DFT results

| Formula | Case | Theory | Remark | Result |
|---|---|---|---|---|
| methylated amorphous SiO2 (a model of SiOCH), with 2.8 Si-CH3 and 1.4 OH per nm² | reaction O-H* + Si3H8 → O-SiH2(SiH3)* + SiH4, 1.45 nm² cell | rev-vdW-DF2//r2SCAN+rVV10 | r2SCAN+rVV10 missed its lab check on barriers; one patch of a glass that a learned potential made; the slab may have a lower form | barrier height measured from the adsorbed state 1.75 eV; ETS relative to the separated reactants 1.26 eV |
| H-passivated Si(001)-(2×1) with +1.5% biaxial in-plane strain | reaction Si2H6(g) + H* → SiH3* + SiH4(g) (exchange with a surface group; the molecule's Si atom gives one of its own H atoms to the leaving group, and takes the surface's) at a surface Si atom, surface supercell of 2.44 nm² | ωB97M-V//r2SCAN+rVV10 with a CCSD(T) cluster correction | not checked against measurements | ΔE‡ (from the adsorbed state) 2.04 eV; ETS relative to separated reactants 1.55 eV; Eb,rev from an intermediate state 2.10 eV; overall barrier height, largest energy difference between any state and a later, higher one, counting desorption 2.04 eV |
| β-Si₃N₄(0001) surface with 6.0 NH₂ groups and 6.0 NH groups per nm² | etch step (*N)2(*NH)SiCl + HF(g) → (*N)2SiClF···*NH2 (HF adding across the Si-N back bond (to *NH)), in-plane cell area of 1.50 nm² | RPBE//r2SCAN+rVV10 | r2SCAN+rVV10 missed its lab check on barriers | barrier height ΔE‡ above the adsorbed pre-reaction complex 1.82 eV; TS energy relative to isolated reactants 1.40 eV; activation energy of the reverse reaction 0.61 eV |
| non-crystalline Al₂O₃ with 7.2 surface OH groups per square nanometer | reaction C5H10F3OSi* + H* → C5H11F3OSi at a full inhibitor layer of (dimethylamino)dimethyl(3,3,3-trifluoropropyl)silane (bound by SiMe2(C2H4CF3)(NMe2) + H* → SiC5H10F3* + C2H7N; 1.8 per nm²), supercell area of 1.11 nm² | rev-vdW-DF2//r2SCAN+rVV10 | r2SCAN+rVV10 missed its lab check on layers' densities and losses; one patch of a glass that a learned potential made; the slab has a lower form | barrier height 1.22 eV; ΔE_rxn to the adsorbed products 1.20 eV; reaction energy with products at infinite separation 2.45 eV; energy required to desorb the gaseous product 1.25 eV |
| otherwise H-terminated Si(110) | reaction Si2H6(g) → SiH3* + SiH3* (dissociative adsorption; SiH3 goes to the Ge atom and SiH3 to the Si atom) at two bonded surface atoms (bare Si and bare Ge), surface supercell of 1.25 nm² | rev-vdW-DF2//r2SCAN+rVV10 | r2SCAN+rVV10 missed its lab check on barriers | ΔE‡ (from the adsorbed state) 0.58 eV; ETS relative to separated reactants 0.15 eV; reverse reaction barrier 2.13 eV; overall barrier height, largest energy difference between any state and a later, higher one 0.58 eV |